Computed values

Crystal  System  Theory  Remark  ¹⁷O C_Q [MHz]
amorphous InGaZnO4  O atom (bonded to 2 In and 1 Ga; 3.30 Å from the defect) at an O vacancy (charge 0; the missing O was bonded to 3 In and 1 Ga; nearest metals In at 1.7 Å, In at 2.2 Å, Ga at 2.2 Å, In at 2.3 Å and Ga at 3.5 Å)  HSE06 on r²SCAN geometries  such values missed their lab check; a learned potential made the glass; it may ionize in a larger cell  5.00